Computed values

We ran PBEsol + non-self-consistent spin-orbit coupling on rescaled r²SCAN geometries on a free-standing 1.03 nm diameter [10-10] nanowire of Pt2Al3 (space group P-3m1) (38 atoms per repeat, as Al22Pt16, 300 K, current along the wire) (remark: not checked against measurements) and found that its ballistic conductance at E − E_F = -0.2 eV is 2.75 G₀, its ballistic conductance at E − E_F = -0.1 eV is 2.97 G₀, its ballistic conductance at E − E_F = +0.1 eV is 2.87 G₀ and its ballistic conductance at E − E_F = +0.2 eV is 3.16 G₀. We ran LC-ωPBE-D3(BJ)/SMD//B3LYP-D4 with no outer waters on the aqueous conversion of [WF(OH)4(H2O)]⁻ (octahedral, triplet) to [WOF(OH)2]⁻ (square planar, singlet) (water in the balanced reaction taken as liquid) (remark: not checked against measurements) and found that its standard free energy change ΔG° at 25 °C is 32.9 kJ/mol. We ran ωB97M-V/SMD//B3LYP-D4 on the first transition state in the aqueous oxidation of the Ge-Si bond of Ge(SiH3)3-SiH3 (a cluster model of SiGe) by H2O2 with HF (3 further explicit waters, etchant at 1 mol/L, its parts already together, multistep oxidation; at this point: Si-O forms and 2 H transfers) and found that its WBI of the Ge–Si bond to the leaving group is 0.90, its IAO net charge q(Ge) of the central atom is -0.32 e and its IAO charge q(Si) of the leaving atom is 0.56 e. We ran RPBE//rev-vdW-DF2 on N2O adsorbed on Ru(0001) precovered with 2.0 CH2CHCHCH2 per nm² (1.02 nm² cell) (remark: the same calculation in rev-vdW-DF2 missed its lab check on clean surfaces) and found that its surface binding energy of the adsorbate, E_b (negative if bound) is -0.36 eV. When the band of the bend of SiH bonded to Ge and two Si (2 modes per cell) beside the reacting site before the step Si2H6(g) → Si2H5* + H* (at two bonded surface atoms (bare Ge and bare Ge)) on otherwise H-covered Si(110) (1.3 nm² cell) is calculated with rev-vdW-DF2 (remark: not checked against measurements), the IR intensity per cell with the field normal to the surface is 1.3 km/mol. We ran DFT-PBEsol on dysprosium- and tantalum-doped TiO2 anatase (1 Dy and 1 Ta in place of titanium in 16 formula units) (most stable configuration found, fully relaxed cell, P1 symmetry) (remark: not checked against measurements) and found that its lowest optical phonon frequency ω(Γ) for the 48-atom cell with no LO-TO correction is 53 cm^-1 and its max. optical phonon freq. at Γ (48-atom cell, no NAC) is 857 cm^-1. When a Ga dangling bond (backed by two As and one O) with Ge in place of the Ga near the interface of Al2O3 on cation-terminated In0.5Ga0.5As(001) (within In0.5Ga0.5As at 0.3 Å from interface 2, formed by Al2O3 and the lower In0.5Ga0.5As(001) surface ending in a cation plane) is calculated with HISS (remark: one site in one model; one charge is only metastable; the defect moves or rebonds away from this site; the same calculation in HSE06 missed its lab check), the thermodynamic charge transition level ε(0/-2) referenced to the In0.5Ga0.5As valence band maximum is 1.70 eV and the thermodynamic charge transition level ε(-1/-2) referenced to the In0.5Ga0.5As valence band maximum is 1.30 eV. When gaseous YCl2(OSiMe3) (name: dichloro(trimethylsiloxo)yttrium) is calculated with ωB97M-V//ωB97X-D3(BJ), the C 2p character of the vertically ionized orbital is 49 %, the O 2p character of the vertically ionized orbital is 29 %, the Si 3p character of the vertically ionized orbital is 6 %, the H 1s character of the vertically ionized orbital is 5 % and the root-mean-square (RMS) radius of the orbital from which the electron is removed in vertical ionization is 2.1 Å.